Simulation summary

transition-state theory on r2SCAN+rVV10 run on amorphous HfO2 with 6.7 OH per 100 Å² of surface, trimethylgallium adsorbed on a full inhibitor layer of (dimethylamino)trimethylsilane (bound by SiMe3(NMe2) + H* → SiC3H9* + C2H7N; 2.5 per nm²), in-plane cell area 1.19 nm² (remark: not checked against measurements; one patch of a glass that a learned potential made; with estimated vibrations) finished: log10[k_des,mol (s⁻¹)] at 150 °C = 11.4
rev-vdW-DF2//r2SCAN+rVV10 run on bare TiN(100), reaction [C4H11O3Si]* + Mo(CO)6 → [C4H11O3Si]Mo(CO)5* + CO at a full inhibitor layer of butyltrihydroxysilane (bound by Si(nBu)(OH)3 → SiC4H11O3* + ½ H2; 5.6 per nm²), 1.78 nm² cell (remark: not checked against measurements; from a constrained structure, not a true saddle) finished: transition-state energy relative to the separated reactants = 6.52 eV, activation barrier relative to the adsorbed state = 6.78 eV